LDA run on Al2GaSc3N6 (P-3m1, #164), with the lattice vectors of Sc3InAl2N6 finished: theoretical minimum direct band gap = 1.889 eV
r2SCAN run on CaHe2TiF6 (Fm-3m, #225), with the lattice vectors of CaHe2ZrF6 finished: mean nearest-neighbor separation = 2.169 Å, average distance from the Ti site to its 6 nearest neighbors = 1.895 Å